Calculated properties

monoclinic ZrO2 (P2_1/c, no. 14), Au substituting for Zr, spin magnetic moments of 1 and 0 μB in charge states 0 and -1, respectively / HISS (remark: one charge is never the lowest (negative U); such values missed their lab check) / Franck–Condon relaxation energy in charge state 0 after a vertical transition from charge state -1: 1.48 eV / Huang–Rhys factor in charge state 0, starting from the geometry of charge state -1: 37 / effective phonon energy at charge 0, 0/-1 configuration coordinate: 35 meV / Franck–Condon relaxation energy in charge state -1 after a vertical transition from charge state 0: 1.56 eV / Huang–Rhys factor in charge state -1, starting from the geometry of charge state 0: 37 / effective phonon energy at charge -1, 0/-1 configuration coordinate: 38 meV
diamond cubic Si (Fd-3m), As on Si's site next to interstitial Si, net spin 1 μB at charge 0 and 0 μB at charge -1 / HSE06 (remark: it has rearranged away from the named sites; such values missed their lab check) / Franck–Condon relaxation energy in charge state 0 after a vertical transition from charge state -1: 0.15 eV / Franck–Condon relaxation energy in charge state -1 after a vertical transition from charge state 0: 0.11 eV
4H-SiC (P6_3mc, no. 186), pair made of B substituting for C and a vacancy on the Si sublattice, hexagonal (h) Si site and quasicubic (k) C site, spin moment 1 μB (q = +2) and 0 μB (q = +1), metastable at q = +1 / DD-r²SCAN (remark: it has rearranged away from the named sites; a lower state was found; one charge is never the lowest (negative U); the same atoms are lower as another defect; such values missed their lab check) / Franck–Condon relaxation energy in charge state +2 after a vertical transition from charge state +1: 0.33 eV / Huang–Rhys factor in charge state +2, starting from the geometry of charge state +1: 5.2 / effective phonon energy at charge +2, +2/+1 configuration coordinate: 54 meV / Franck–Condon relaxation energy in charge state +1 after a vertical transition from charge state +2: 0.39 eV / Huang–Rhys factor in charge state +1, starting from the geometry of charge state +2: 6.1 / effective phonon energy at charge +1, +2/+1 configuration coordinate: 57 meV
quartz (SiO2) (P3_221, no. 154), pair made of S substituting for O and Sn substituting for Si, N↑ − N↓ equivalent to 0 μB at q = +2 and 1 μB at q = +1, higher-lying local minimum at q = +2 / DD-r²SCAN (remark: it has rearranged away from the named sites; one charge is never the lowest (negative U); a lower electronic state was found; such values missed their lab check) / Franck–Condon relaxation energy in charge state +2 after a vertical transition from charge state +1: 3.01 eV / Franck–Condon relaxation energy in charge state +1 after a vertical transition from charge state +2: 4.08 eV
monoclinic HfO2 (P21/c), interstitial W, net spin 1 μB at charge +1 and 0 μB at charge 0 / DD-r²SCAN (remark: the spin is unsure; such values missed their lab check) / Franck–Condon relaxation energy in charge state +1 after a vertical transition from charge state 0: 0.92 eV / Huang–Rhys factor in charge state +1, starting from the geometry of charge state 0: 28 / effective phonon energy at charge +1, +1/0 configuration coordinate: 26 meV / Franck–Condon relaxation energy in charge state 0 after a vertical transition from charge state +1: 0.83 eV / Huang–Rhys factor in charge state 0, starting from the geometry of charge state +1: 25 / effective phonon energy at charge 0, +1/0 configuration coordinate: 25 meV
B1 MgO, Re substituting for Mg, spin magnetic moments of 1 and 2 μB in charge states +4 and +3, respectively / HSE06 (remark: an unsure charge correction; such values missed their lab check) / Franck–Condon relaxation energy in charge state +4 after a vertical transition from charge state +3: 1.09 eV / Huang–Rhys factor in charge state +4, starting from the geometry of charge state +3: 14 / effective phonon energy at charge +4, +4/+3 configuration coordinate: 76 meV / Franck–Condon relaxation energy in charge state +3 after a vertical transition from charge state +4: 1.14 eV / Huang–Rhys factor in charge state +3, starting from the geometry of charge state +4: 15 / effective phonon energy at charge +3, +4/+3 configuration coordinate: 73 meV
zircon-type ZrSiO4, vacancy on the Zr sublattice, spin magnetic moments of 0 and 1 μB in charge states -2 and -3, respectively / r2SCAN (remark: a lower electronic state was found; one charge is never the lowest (negative U); such values missed their lab check) / Franck–Condon relaxation energy in charge state -2 after a vertical transition from charge state -3: 0.99 eV / Franck–Condon relaxation energy in charge state -3 after a vertical transition from charge state -2: 4.28 eV
2H-WSe2 (P63/mmc), Ti on W's site, net spin 0 μB at charge 0 and 1 μB at charge -1 / DD-r²SCAN (remark: the spin is unsure; such values missed their lab check) / Franck–Condon relaxation energy in charge state 0 after a vertical transition from charge state -1: 0.01 eV / Huang–Rhys factor in charge state 0, starting from the geometry of charge state -1: 0.47 / effective phonon energy at charge 0, 0/-1 configuration coordinate: 17 meV / Franck–Condon relaxation energy in charge state -1 after a vertical transition from charge state 0: 0.01 eV / Huang–Rhys factor in charge state -1, starting from the geometry of charge state 0: 0.49 / effective phonon energy at charge -1, 0/-1 configuration coordinate: 16 meV
3C-GaP, Mo substituting for Ga, spin magnetic moments of 2 and 1 μB in charge states +1 and 0, respectively / DD-r²SCAN (remark: such values missed their lab check) / Franck–Condon relaxation energy in charge state +1 after a vertical transition from charge state 0: 0.09 eV / Huang–Rhys factor in charge state +1, starting from the geometry of charge state 0: 3.4 / effective phonon energy at charge +1, +1/0 configuration coordinate: 23 meV / Franck–Condon relaxation energy in charge state 0 after a vertical transition from charge state +1: 0.09 eV / Huang–Rhys factor in charge state 0, starting from the geometry of charge state +1: 3.3 / effective phonon energy at charge 0, +1/0 configuration coordinate: 23 meV
bixbyite In2O3 (Ia-3), Te on O's site, net spin 1 μB at charge +3 and 0 μB at charge +2, in a metastable form at charge +2 / HISS (remark: it has rearranged away from the named sites; one charge is never the lowest (negative U); such values missed their lab check) / Franck–Condon relaxation energy in charge state +3 after a vertical transition from charge state +2: 1.21 eV / Huang–Rhys factor in charge state +3, starting from the geometry of charge state +2: 48 / effective phonon energy at charge +3, +3/+2 configuration coordinate: 22 meV / Franck–Condon relaxation energy in charge state +2 after a vertical transition from charge state +3: 1.22 eV / Huang–Rhys factor in charge state +2, starting from the geometry of charge state +3: 54 / effective phonon energy at charge +2, +3/+2 configuration coordinate: 20 meV
diamond (C), pair made of substitutional Sn and H at an interstitial site, spin magnetic moments of 1 and 0 μB in charge states 0 and -1, respectively / r2SCAN (remark: the pair isn't bound at some charges; such values missed their lab check) / Franck–Condon relaxation energy in charge state 0 after a vertical transition from charge state -1: 0.26 eV / Huang–Rhys factor in charge state 0, starting from the geometry of charge state -1: 4.4 / effective phonon energy at charge 0, 0/-1 configuration coordinate: 59 meV / Franck–Condon relaxation energy in charge state -1 after a vertical transition from charge state 0: 0.31 eV / Huang–Rhys factor in charge state -1, starting from the geometry of charge state 0: 4.4 / effective phonon energy at charge -1, 0/-1 configuration coordinate: 71 meV
BN (F-43m), Co on B's site, net spin 2 μB at charge 0 and 3 μB at charge -1 / HSE06 (remark: such values missed their lab check) / Franck–Condon relaxation energy in charge state 0 after a vertical transition from charge state -1: 0.51 eV / Huang–Rhys factor in charge state 0, starting from the geometry of charge state -1: 5.3 / effective phonon energy at charge 0, 0/-1 configuration coordinate: 82 meV / Franck–Condon relaxation energy in charge state -1 after a vertical transition from charge state 0: 0.55 eV / Huang–Rhys factor in charge state -1, starting from the geometry of charge state 0: 5.6 / effective phonon energy at charge -1, 0/-1 configuration coordinate: 86 meV
bixbyite Y2O3, Ge substituting for Y, Y site in a shell of 6 O, mean radius 2.28 Å, charge states -2 and -3 with net moments of 1 μB and 0 μB respectively / r2SCAN (remark: such values missed their lab check) / Franck–Condon relaxation energy in charge state -2 after a vertical transition from charge state -3: 0.87 eV / Huang–Rhys factor in charge state -2, starting from the geometry of charge state -3: 21 / effective phonon energy at charge -2, -2/-3 configuration coordinate: 33 meV / Franck–Condon relaxation energy in charge state -3 after a vertical transition from charge state -2: 0.83 eV / Huang–Rhys factor in charge state -3, starting from the geometry of charge state -2: 21 / effective phonon energy at charge -3, -2/-3 configuration coordinate: 32 meV
zinc-blende SiGe, pair made of B substituting for Si and a vacancy on the Si sublattice, ordered-alloy cell, N↑ − N↓ equivalent to 1 μB with defect charge -2 and 0 μB with defect charge -3 / HSE06 (remark: the spin is unsure; the same atoms are lower as another defect; the pair isn't bound at some charges; such values missed their lab check) / Franck–Condon relaxation energy in charge state -2 after a vertical transition from charge state -3: 0.17 eV / Huang–Rhys factor in charge state -2, starting from the geometry of charge state -3: 15 / effective phonon energy at charge -2, -2/-3 configuration coordinate: 11 meV / Franck–Condon relaxation energy in charge state -3 after a vertical transition from charge state -2: 0.16 eV / Huang–Rhys factor in charge state -3, starting from the geometry of charge state -2: 15 / effective phonon energy at charge -3, -2/-3 configuration coordinate: 10 meV
monoclinic Ga2O3, pair made of a vacancy on the Ga sublattice and H at an interstitial site, Ga site in a shell of 4 O, mean radius 1.84 Å, charge states +2 and +1 with net moments of 2 μB and 1 μB respectively / r2SCAN (remark: the same atoms are lower as another defect; from an extrapolated curve; such values missed their lab check) / Franck–Condon relaxation energy in charge state +2 after a vertical transition from charge state +1: 1.15 eV
hexagonal GeO2, Mg substituting for Ge, N↑ − N↓ equivalent to 0 μB at q = 0 and 1 μB at q = -1, higher-lying local minimum at q = 0 / r2SCAN (remark: it has rearranged away from the named sites; a lower electronic state was found; from an extrapolated curve; such values missed their lab check) / Franck–Condon relaxation energy in charge state -1 after a vertical transition from charge state 0: 4.11 eV
InGaZnO4 (P2/m, no. 10), pair made of Si substituting for Ga and a vacancy on the Ga sublattice, cation-ordered structure, total magnetic moment 1 μB for q = +1 and 0 μB for q = 0 / r2SCAN (remark: one charge is never the lowest (negative U); the spin is unsure; such values missed their lab check) / Franck–Condon relaxation energy in charge state +1 after a vertical transition from charge state 0: 0.76 eV / Huang–Rhys factor in charge state +1, starting from the geometry of charge state 0: 31 / effective phonon energy at charge +1, +1/0 configuration coordinate: 18 meV / Franck–Condon relaxation energy in charge state 0 after a vertical transition from charge state +1: 1.34 eV / Huang–Rhys factor in charge state 0, starting from the geometry of charge state +1: 58 / effective phonon energy at charge 0, +1/0 configuration coordinate: 20 meV
anatase TiO2 (I4_1/amd, no. 141), N substituting for O, spin magnetic moments of 0 and 1 μB in charge states +5 and +4, respectively / DD-r²SCAN (remark: it has rearranged away from the named sites; one charge is never the lowest (negative U); such values missed their lab check) / Franck–Condon relaxation energy in charge state +5 after a vertical transition from charge state +4: 1.54 eV / Huang–Rhys factor in charge state +5, starting from the geometry of charge state +4: 35 / effective phonon energy at charge +5, +5/+4 configuration coordinate: 39 meV / Franck–Condon relaxation energy in charge state +4 after a vertical transition from charge state +5: 1.51 eV / Huang–Rhys factor in charge state +4, starting from the geometry of charge state +5: 33 / effective phonon energy at charge +4, +5/+4 configuration coordinate: 42 meV
wurtzite ZnO, vanadium substituting for Zn, spin magnetic moments of 1 and 2 μB in charge states +2 and +1, respectively / HISS (remark: such values missed their lab check) / Franck–Condon relaxation energy in charge state +2 after a vertical transition from charge state +1: 1.25 eV / Huang–Rhys factor in charge state +2, starting from the geometry of charge state +1: 21 / effective phonon energy at charge +2, +2/+1 configuration coordinate: 57 meV / Franck–Condon relaxation energy in charge state +1 after a vertical transition from charge state +2: 1.31 eV / Huang–Rhys factor in charge state +1, starting from the geometry of charge state +2: 23 / effective phonon energy at charge +1, +2/+1 configuration coordinate: 54 meV
hexagonal La2O3, Sc substituting for La, spin magnetic moments of 1 and 0 μB in charge states +1 and 0, respectively / r2SCAN (remark: one charge would lose its carrier to a band; from an extrapolated curve; such values missed their lab check) / Franck–Condon relaxation energy in charge state +1 after a vertical transition from charge state 0: 0.52 eV / Huang–Rhys factor in charge state +1, starting from the geometry of charge state 0: 20
α-Al2O3, C substituting for Al, spin magnetic moments of 2 and 1 μB in charge states +3 and +2, respectively / HSE06 (remark: from an extrapolated curve; such values missed their lab check) / Franck–Condon relaxation energy in charge state +3 after a vertical transition from charge state +2: 1.17 eV / Huang–Rhys factor in charge state +3, starting from the geometry of charge state +2: 18
hexagonal GaN, Fe at an interstitial site, spin magnetic moments of 4 and 3 μB in charge states +2 and +1, respectively / HSE06 (remark: such values missed their lab check) / Franck–Condon relaxation energy in charge state +2 after a vertical transition from charge state +1: 0.64 eV / Huang–Rhys factor in charge state +2, starting from the geometry of charge state +1: 15 / effective phonon energy at charge +2, +2/+1 configuration coordinate: 36 meV / Franck–Condon relaxation energy in charge state +1 after a vertical transition from charge state +2: 0.68 eV / Huang–Rhys factor in charge state +1, starting from the geometry of charge state +2: 17 / effective phonon energy at charge +1, +2/+1 configuration coordinate: 36 meV
diamond-cubic Ge (Fd-3m, no. 227), pair made of substitutional In and a lattice vacancy, spin magnetic moments of 1 and 0 μB in charge states 0 and -1, respectively / HSE06 (remark: it has rearranged away from the named sites; a lower electronic state was found; the spin is unsure; depends on the cell's size; such values missed their lab check) / Franck–Condon relaxation energy in charge state 0 after a vertical transition from charge state -1: 0.02 eV / Huang–Rhys factor in charge state 0, starting from the geometry of charge state -1: 1.4 / effective phonon energy at charge 0, 0/-1 configuration coordinate: 16 meV / Franck–Condon relaxation energy in charge state -1 after a vertical transition from charge state 0: 0.02 eV / Huang–Rhys factor in charge state -1, starting from the geometry of charge state 0: 1.3 / effective phonon energy at charge -1, 0/-1 configuration coordinate: 17 meV
c-BAs, vacancy on the As sublattice, spin magnetic moments of 0 and 1 μB in charge states +1 and 0, respectively / r2SCAN (remark: the same atoms are lower as another defect; such values missed their lab check) / Franck–Condon relaxation energy in charge state +1 after a vertical transition from charge state 0: 0.06 eV / Huang–Rhys factor in charge state +1, starting from the geometry of charge state 0: 2.0 / effective phonon energy at charge +1, +1/0 configuration coordinate: 28 meV / Franck–Condon relaxation energy in charge state 0 after a vertical transition from charge state +1: 0.06 eV / Huang–Rhys factor in charge state 0, starting from the geometry of charge state +1: 2.0 / effective phonon energy at charge 0, +1/0 configuration coordinate: 28 meV